Q: What does GGA-PBEsol give for Hg₃Zn₅S₈ (P3m1, No. 156)?
A: The lowest optical phonon at the zone centre (negative if imaginary) is 18.72 cm⁻¹, the lattice thermal conductivity across the c axis at 300 K is 2.157 W/(m K) and the mean lattice thermal conductivity at 300 K with a single isotope of each element is 1.712 W/(m K).

Task: estimate the SevenNet-0 (machine-learned potential) result for Ga₃AlP₂Sb₂ (Cmm2, No. 35) (+3% uniaxial strain along [001]).
Answer: lowest optical phonon at the zone centre (negative if imaginary) 61.77 cm⁻¹